Calculated properties

* reaction Al(CH3)2Cl* → Al(CH3)Cl* + CH3* on Al-terminated γ-TiAl(110) precovered with 3.7 CH3CH(CH3)O per nm², supercell area of 1.37 nm²: harmonic transition-state theory on rev-vdW-DF2 (remark: this method missed its lab check on clean surfaces' barriers; an adsorbed state may be short-lived; the layer rearranges into a higher form than its reference, and a lower one may exist; the search may have missed a lower arrangement of the layer; no saddle, as the path falls straight to the products; may be too fast, as any rise to the separated fragments isn't counted) log10 k_fwd (s⁻¹) at 200 °C 7.1, log10 k_fwd (s⁻¹) at 300 °C 7.5, log10 k_fwd (s⁻¹) at 400 °C 7.8
* clean Co(0001), ordered monolayer of the phosphonic acid C12H11O3P (R-PO(OH)2 → RPO3H* + ½ H2, R = biphenyl-4-yl), 4.76 molecules per square nanometre, with 2 in the computational cell: rev-vdW-DF2 average number of molecule–surface bonds 3 per molecule, mean molecule–substrate oxygen–cobalt bond distance 2.12 angstrom
* wurtzite AlN with As on 2.08% of the anion sites, stress-free, Al48N47As cell: hybrid DFT (HSE06) longitudinal wave velocity along the c axis at constant electric displacement 10.93 km/s
* amorphous phase of HfSiO4, reaction Hf-O + CH3OH → Hf-OCH3 + H-O of one molecule with one Hf-O bond, single typical site: bond length 2.02 Å, Hf under attack with 6 O neighbors, departing O with 3 Hf neighbors and angles to the bond of 113° and 147°: rev-vdW-DF2 on r2SCAN+rVV10 geometries (remark: not checked against measurements; a learned potential made the glass; other bonds change too; the search is unsure in glasses with a metal) initial-state energy (molecule next to the bond) referenced to the free gas and the bare glass 0.32 eV
* Hg-doped GaN (P63mc, 6.25% of Ga sites substituted, 2.7×10²¹ cm⁻³), periodic charge-neutral doping, pristine r2SCAN lattice constants, SOC not included: LAK on r2SCAN geometries (remark: not checked against measurements) CBM energy of the doped crystal relative to the pristine CBM, after alignment at the host cores -0.106 eV, Bloch spectral weight of the CB edge 97 %, atom-projected weight of Hg at the conduction band edge EC 5.7 %, exchange splitting of the conduction band minimum (minority minus majority spin) 0.072 eV
* a-InGaO (In:Ga = 1:5), In atom (bonded to 6 O at 2.08 to 2.23 Å), defect-free, melt-quenched sample 4: DFT (r2SCAN) (remark: such values missed their lab check, which had only other elements; a learned potential made the glass) ¹¹⁵In NMR quadrupolar coupling parameter C_Q 156 MHz, quadrupolar asymmetry 0.76
* bixbyite In2O3 (Ia-3), N on O's site, net spin 0 μB at charge +5 and 1 μB at charge +4: DFT (r2SCAN) (remark: it has rearranged away from the named sites; an unsure charge correction; one charge would lose its carrier to a band; the same atoms are lower as another defect; the host also self-traps holes; such energies were too low in their lab check) vertical valence-band-to-defect transition energy, initial charge +5 0.61 eV
* rutile cell of 16 TiO2 formula units in which 1 Zn and 2 Sb occupy Ti sites, most favorable arrangement found, P1 symmetry, no external stress: HSE06 on r2SCAN+rVV10 geometries (remark: not checked against measurements; the rutile cell can't hold a distortion that may lower it; its symmetry isn't settled) calculated VBM–CBM gap 3.4 eV
* Si(100)(2×1)-Br (one Br atop each dimer atom) with 6.8 F per nm² substituted for Br, 1.18 nm² supercell: r2SCAN+rVV10 (remark: this method missed its lab check on level shifts) highest occupied state of the slab's upper half relative to the vacuum level -6.71 eV, CBM of the slab's upper half vs. vacuum -5.48 eV
* reaction Al(EtCp)Cl* → Al(EtCp)* + Cl* on Al/Ru-terminated RuAl(110): harmonic transition-state theory on RPBE//rev-vdW-DF2 (remark: an adsorbate's ring lies on the surface, and has nearly left its metal) log10 k_fwd (s⁻¹) at 200 °C 5.1, log10 k_fwd (s⁻¹) at 300 °C 6.4, log10 k_fwd (s⁻¹) at 400 °C 7.3
* C2H6/AlN(10-10) adsorption system with a bare substrate, molecularly adsorbed at 1.08 per nm²: rev-vdW-DF2//r2SCAN+rVV10 (remark: not checked against measurements) ΔE_ads (negative means binding) -0.41 eV
* aqueous equilibrium [Ni(C2H3O2)2(H2O)3] + C2H3O2⁻ ⇌ [Ni(C2H3O2)3(H2O)3]⁻, ligand, in any protonation state: acetate: ωB97M-V/SMD//B3LYP-D4 with 12 explicit outer waters (remark: this method missed its lab check; the method's mean absolute error on like measurements is 2.5 log units) decadic logarithm of the complexation constant at 25 °C 2.4, ΔG°_rxn(25 °C) -13.9 kJ mol⁻¹
* the reaction SiH2Cl2* → SiHCl2* + H* on Si-terminated C54-TiSi2(111) precovered with 15.4 F per nm², 1.36 nm² cell: optB88-vdW//rev-vdW-DF2 (remark: the same calculation in rev-vdW-DF2 missed its lab check on clean surfaces' barriers; the surface itself rearranges; the layer rearranges into a lower form than its reference; the layer has a lower arrangement that the search missed; counts from the reactant's rearranged layer; may include a further rebuilding of the surface) activation energy (Ea) relative to the adsorbed reactant state 1.50 eV
* Ti48Si12N40 in the amorphous state, quenched from the melt: LDA on PBEsol geometries (remark: a learned potential made the glass) Fermi-level density of states 0.46 states/(eV atom)
* beta-Si3N4, O interstitial adjacent to the O interstitial, μ_tot(q = 0) = 0 μB, μ_tot(q = -1) = 1 μB, q = -1 in a metastable atomic configuration: DD-r2SCAN (remark: a lower electronic state was found; such barriers missed their lab check, and real ones can be far lower) hole capture barrier Eb (classical, CCD, initial charge state q = -1) 0.46 eV, non-radiative hole-capture barrier by Marcus theory, starting from charge state -1 0.23 eV
* clean Pt(111), reaction Ti(NMe2)4 → Ti(NMe2)3* + NMe2* (dissociative adsorption), 1.07 nm² supercell: RPBE//r2SCAN+rVV10 (remark: not checked against measurements; its electronic state is in doubt) E_ads before reaction (negative = bound) 0.64 eV, reaction energy relative to the separated reactants, product at the best site found 0.77 eV
* Al3Ta (I4/mmm), N interstitial adjacent to a Ta vacancy, Al3Ti-type structure: LAK + defect scattering theory (remark: not checked against measurements; only the initial slope, as a whole at.% may add far less; spin-orbit coupling would change it) isotropic average of the dilute-limit defect resistivity per at.% 125 μΩ cm per at.%
* reaction CH3OH* → CH3* + OH* on Rh(111) precovered with 1.3 hfac per nm², 1.57 nm² cell, hfac: hexafluoroacetylacetonate: rev-vdW-DF2 (remark: the barrier may be too high, as the path starts above the reactants' lowest state) dTS(C-O), breaking bond 1.96 angstrom, ν_imag of the transition state (magnitude, slab frozen) 559 1/cm, net atomic Bader charges summed over the adsorbate in the transition state -0.05 e, zero-point energy correction to the forward activation energy -0.13 eV
* freestanding Hf0.5Zr0.5O2 membrane with (100) faces and 8 cation layers, derived from the tetragonal P42/nmc polymorph, indices in the a, b, c = 3.6, 3.6, 5.2 Å setting, Hf/Zr alternating plane by plane, after adsorption of 3 H2O per side per 37 Å² cell: r2SCAN on r2SCAN+rVV10 geometries (remark: the same calculation in r2SCAN+rVV10 missed its lab check; the bare film is only metastable; it may have no barrier to the lower form; only metastable) energy of adsorption on the initially bare film, per H2O (negative when energetically favoured) -1.458 eV
* aqueous [TiF2(OH)3(H2O)]⁻/[TiF2(OH)3(H2O)]²⁻ couple: LC-ωPBE-D3(BJ)/SMD//B3LYP-D4 with no outer waters and a literature proton hydration energy (remark: the same calculation in ωB97M-V/SMD missed its lab check; the method's mean absolute error on like measurements is 0.44 V) standard potential E° vs. SHE -1.45 V
* the reaction MoOBr4* → MoBr4* + O* on Si-terminated Mo5Si3(110): r2SCAN+rVV10//rev-vdW-DF2 (remark: this method puts whole depositions too far uphill) ΔrE for separately adsorbed species -0.31 eV
* bond-breaking step CH3CH(CH3)OH* → CH3CH(CH2)OH* + H* on iodine-precovered molybdenum (110), 5.3 I nm⁻², supercell area of 1.12 nm²: rev-vdW-DF2 (remark: this method missed its lab check on clean surfaces' barriers; the barrier may be too high, as the path starts above the reactants' lowest state) activation energy (Ea) relative to the adsorbed reactant state 1.13 eV, ETS relative to the gas-phase reactant 0.41 eV, coverage-induced shift of the transition-state energy from its clean-surface value, both relative to the gas phase 0.75 eV
* the reaction Ru(cyclo[CH2CHCHCHCHCH])(C6H6)* → Ru(C6H6)* + cyclo[CH2CHCHCHCHCH]* on Ru(0001): harmonic transition-state theory on r2SCAN+rVV10//rev-vdW-DF2 (remark: the same calculation in rev-vdW-DF2 missed its lab check on barriers; an adsorbate's ring lies on the surface, and has nearly left its metal; the barrier may be far too high, as the path may not begin at the reactant's lowest pose) log10 k_fwd (s⁻¹) at 200 °C 1.7, log10 k_fwd (s⁻¹) at 300 °C 4.0, log10 k_fwd (s⁻¹) at 400 °C 5.5
* clean (110)-oriented In0.5Ga0.5As surface, surface In atom (bonded to 3 As, and to F of the adsorbate; 0.4 Å below the adsorbate-free surface's top heavy atom) beside reacted NF3 (split into F2N (on As) and F (on Ga and In)), surface coverage 0.69 nm⁻²: r2SCAN+rVV10 (remark: the alloy is an ordered stand-in; other products may be lower) smallest bond length d(In–As) 2.64 angstrom, distance from In to its farthest bonded As neighbor 2.68 angstrom, In(surface)-F(adsorbate) bond distance 2.26 angstrom
* non-crystalline In–Ga–Zn oxide with [In]:[Ga]:[Zn] = 1:1:4, In atom (neighbours O at 2.08, 2.13 and 2.14 Å; nearest metal Zn at 2.78 Å; 2.48 Å from the defect) with the most spin in its sphere at an O vacancy holding one H (charge 0; as H on metal; the missing O was bonded to 1 In and 2 Zn; nearest metals Zn at 1.6 Å, In at 2.1 Å, In at 2.5 Å, Ga at 3.0 Å and Zn at 3.0 Å): LAK on r2SCAN geometries (remark: not checked against measurements; a learned potential made the glass; the isotropic part lacks core polarization; this form is never the stable one in HSE06) A_iso(¹¹⁵In) 7602 MHz, principal ¹¹⁵In hyperfine coupling constant of least magnitude 7489 MHz, ¹¹⁵In HFCC (intermediate-magnitude principal component) 7493 MHz, ¹¹⁵In HFCC (largest-magnitude principal component) 7824 MHz
* GaP, Pt at the Ga position, N↑ − N↓ equivalent to 1 μB at q = -2 and 0 μB at q = -3: hybrid DFT (HSE06) (remark: such values missed their lab check) PL FWHM (0 K, hole capture, initial charge -3) 0.14 eV
* metathesis reaction GeCl2(CH3)2 + Al(CH3)3 → GeCl(CH3)3 + Al(CH3)2Cl in the gas phase: PW6B95-D3(BJ)//ωB97X-D3(BJ) (remark: not checked against measurements) ΔH_rxn at 298 K -82.0 kJ mol⁻¹
* amorphous Hf2Si2O5N2, one triplet O2 molecule, at one cell's lowest site, centred 2.46 Å from the nearest atom of the undisturbed glass, closest contact O to O 2.52 Å: rev-vdW-DF2 on r2SCAN+rVV10 geometries (remark: not checked against measurements; a learned potential made the glass; the search can miss sites where the gas takes an electron or reacts) binding energy of the dissolved species in the host (free gas as zero, negative if bound) 0.69 eV
* gaseous Fe(CO)2(NO)2, name: dicarbonyldinitrosyliron: G0W0@ωB97X-D3(BJ)//ωB97X-D3(BJ) (remark: not checked against measurements; spin-contaminated) binding energy of occupied level 13, counted from the highest, with levels of like energy grouped 15.5 eV, binding energy of occupied level 14, counted from the highest, with levels of like energy grouped 16.0 eV, binding energy of occupied level 15, counted from the highest, with levels of like energy grouped 16.2 eV, binding energy of occupied level 16, counted from the highest, with levels of like energy grouped 16.5 eV, binding energy of occupied level 17, counted from the highest, with levels of like energy grouped 16.8 eV, binding energy of occupied level 18, counted from the highest, with levels of like energy grouped 17.1 eV
* Si-C scission of Si(OH)3-C6H5 by undissociated HF in water, modelling a low-k film before or after plasma exposure, 1 M etchant, +3 explicit H2O, direct reaction, no adduct formed: ωB97M-V/SMD//B3LYP-D4 (remark: this method missed its lab check) gas-phase electronic energy component of the Gibbs free energy of activation at 25 °C 94.2 kJ mol⁻¹, implicit solvation term in ΔG‡ (25 °C) -16.9 kJ mol⁻¹, zero-point vibrational energy (ZPVE) contribution to the Gibbs energy of activation at 25 °C -2.2 kJ mol⁻¹, thermal enthalpy contribution to ΔG‡ at 25 °C 0.5 kJ mol⁻¹, entropy term (-TΔS) of the free energy barrier at 25 °C 50.5 kJ mol⁻¹
* Nb2N (P-31m), Na on Nb's site, rich limits set by the pure elements or spontaneous vacancies, ignoring other compounds: RPBE on r2SCAN geometries (remark: not checked against measurements) dissolution energy of Na from bulk Na (Nb-rich) 2.61 eV, dissolution energy of Na from bulk Na (N-rich) 1.39 eV
* m-ZrO2, N at the O position adjacent to Sc at the Zr position, charge +1, spin 1/2, on the O site with 3 Zr at a mean 2.09 Å, about C1 symmetry, nucleus: O with 2 Zr at 2.03 to 2.12 Å and 1 Sc at 2.12 Å, 2.65 Å from the atom with the most spin: hybrid DFT (HSE06) site-projected net spin of p character (PAW sphere) 0.016 electrons